According to DFT (r2SCAN), an O atom (bonded to 2 In, 1 Ga and 1 Zn; 3.08 Å from the defect) at an O vacancy holding two H (charge +2; as one H on metal and a hydroxyl; the missing O was bonded to 3 In and 1 Zn; nearest metals In at 2.0 Å, In at 2.3 Å, In at 2.4 Å, Zn at 2.4 Å and Zn at 3.0 Å) in non-crystalline InGaZnO₄ (remark: such values missed their lab check; a learned potential made the glass) has an electric quadrupole coupling constant C_Q of the O-17 nucleus of -3.04 MHz and a ηQ of 0.64.